Simulation summary

formula & space group & theory & result \\
\hline
BaAg$_6$P$_2$ & P4/mmm & DFT (r2SCAN) & interband ε2 (0.5 eV) 12; interband ε2 (0.75 eV) 14; interband ε2 (1 eV) 22; interband ε2 (1.25 eV) 30; interband ε2 (1.5 eV) 16; interband ε2 (2 eV) 9.0 \\
Hf$_6$NbIr$_5$ & Cmmm & DFT (r2SCAN) & interband ε2 (3 eV) 16; interband ε2 (5 eV) 14 \\
VRhIr & Cmcm & DFT (r2SCAN) & interband ε2 (0.5 eV) 98; interband ε2 (0.75 eV) 88; interband ε2 (1 eV) 67; interband ε2 (1.25 eV) 54; interband ε2 (1.5 eV) 56; interband ε2 (2 eV) 54 \\
BaIrGa$_3$ & Imma & DFT (r2SCAN) & interband ε2 (3 eV) 14; interband ε2 (5 eV) 6.9 \\
Sr2Ni2Rh & Immm & DFT (r2SCAN) & interband ε2 (3 eV) 12; interband ε2 (5 eV) 4.7 \\
Nb$_7$B$_4$C$_4$ & Immm & DFT (r2SCAN) & interband ε2 (0.5 eV) 44; interband ε2 (0.75 eV) 33; interband ε2 (1 eV) 30; interband ε2 (1.25 eV) 27; interband ε2 (1.5 eV) 26; interband ε2 (2 eV) 33 \\
yttrium monotelluride & P6$_3$/mmc & r2SCAN+rVV10 & interband ε2 (0.5 eV) 57; interband ε2 (0.75 eV) 51; interband ε2 (1 eV) 35; interband ε2 (1.25 eV) 21; interband ε2 (1.5 eV) 14; interband ε2 (2 eV) 5.0 \\
Ca$_2$Cu$_5$Au$_{12}$ & R$\bar{3}$m & DFT (r2SCAN) & interband ε2 (3 eV) 8.8; interband ε2 (5 eV) 4.7 \\
CaRhIrSn$_2$ & P4/nmm & DFT (r2SCAN) & interband ε2 (0.5 eV) 82; interband ε2 (0.75 eV) 60; interband ε2 (1 eV) 32; interband ε2 (1.25 eV) 33; interband ε2 (1.5 eV) 25; interband ε2 (2 eV) 13 \\
Ta$_2$PdS$_6$ & C2/m & r2SCAN+rVV10 & interband ε2 (0.5 eV) 9.7; interband ε2 (0.75 eV) 3.5; interband ε2 (1 eV) 11; interband ε2 (1.25 eV) 4.4; interband ε2 (1.5 eV) 4.2; interband ε2 (2 eV) 5.4 \\
La$_2$GaSi$_2$ & C2/m & DFT (r2SCAN) & interband ε2 (0.5 eV) 48; interband ε2 (0.75 eV) 36; interband ε2 (1 eV) 29; interband ε2 (1.25 eV) 24; interband ε2 (1.5 eV) 19; interband ε2 (2 eV) 19 \\
LaRhGeO & P4/nmm & DFT (r2SCAN) & interband ε2 (0.5 eV) 0.62; interband ε2 (0.75 eV) 0.17; interband ε2 (1 eV) 4.9; interband ε2 (1.25 eV) 11; interband ε2 (1.5 eV) 12; interband ε2 (2 eV) 15 \\
WMnRuAl & F$\bar{4}$3m & DFT (r2SCAN) & interband ε2 (3 eV) 44; interband ε2 (5 eV) 10 \\
SrPd2Al & R-3m & DFT (r2SCAN) & interband ε2 (0.5 eV) 58; interband ε2 (0.75 eV) 15; interband ε2 (1 eV) 14; interband ε2 (1.25 eV) 11; interband ε2 (1.5 eV) 6.2; interband ε2 (2 eV) 4.5 \\
Mg$_3$ZrIr$_4$ & Im$\bar{3}$m & DFT (r2SCAN) & interband ε2 (3 eV) 14; interband ε2 (5 eV) 7.8 \\
Sc$_2$MgPd$_4$Ga & R$\bar{3}$m & DFT (r2SCAN) & interband ε2 (0.5 eV) 65; interband ε2 (0.75 eV) 39; interband ε2 (1 eV) 30; interband ε2 (1.25 eV) 12; interband ε2 (1.5 eV) 5.8; interband ε2 (2 eV) 5.6 \\
BiNi$_2$Te$_2$ & P6$_3$/mmc & r2SCAN+rVV10 & interband ε2 (0.5 eV) 68; interband ε2 (0.75 eV) 55; interband ε2 (1 eV) 48; interband ε2 (1.25 eV) 27; interband ε2 (1.5 eV) 24; interband ε2 (2 eV) 18 \\
BaSrNiCu & R3m & r2SCAN+rVV10 & interband ε2 (3 eV) 6.0; interband ε2 (5 eV) 2.9 \\
W2AlSi & P4mm & DFT (r2SCAN) & interband ε2 (3 eV) 22; interband ε2 (5 eV) 20 \\
LaPd$_3$Rh$_4$O$_{12}$ & Im$\bar{3}$ & DFT (r2SCAN) & interband ε2 (0.5 eV) 27; interband ε2 (0.75 eV) 15; interband ε2 (1 eV) 4.0; interband ε2 (1.25 eV) 2.3; interband ε2 (1.5 eV) 5.2; interband ε2 (2 eV) 7.8 \\
Lu3Cu3Ga8 & Immm & DFT (r2SCAN) & interband ε2 (0.5 eV) 65; interband ε2 (0.75 eV) 40; interband ε2 (1 eV) 36; interband ε2 (1.25 eV) 42; interband ε2 (1.5 eV) 35; interband ε2 (2 eV) 33 \\
Ca2RhGe2 & C2/m & DFT (r2SCAN) & interband ε2 (3 eV) 11; interband ε2 (5 eV) 6.3 \\
Na$_9$Sn$_4$ & P6$_3$/mmc & DFT (r2SCAN) & interband ε2 (3 eV) 15; interband ε2 (5 eV) 3.1 \\
Zr$_5$Si$_3$P & P6$_3$/mcm & DFT (r2SCAN) & interband ε2 (0.5 eV) 41; interband ε2 (0.75 eV) 32; interband ε2 (1 eV) 30; interband ε2 (1.25 eV) 25; interband ε2 (1.5 eV) 24; interband ε2 (2 eV) 21 \\